First-principles data

## Si, substitutional Mg impurity, charge 0, spin 1, about C3v symmetry, nucleus: Si with 4 Si at 2.35 to 2.36 Å, 5.81 Å from the atom with the most spin, mean of 6 alike
DD-PBE0 on HSE06 geometries results
spin-up minus spin-down electron count in the atom's Voronoi cell: 0.016 electrons